Task: estimate the r2SCAN result for Ar in an interstitial position in trigonal Ta2N (#162) (most stable site, Ar next to 6 Ta and 6 N, host Ta displaced off the lattice sites).
Answer: shortest Ar-Ta distance 2.26 Å, shortest Ar-N distance 2.72 Å and distance of Ar from the nearest ideal Ta site (a vacated one) 1.50 Å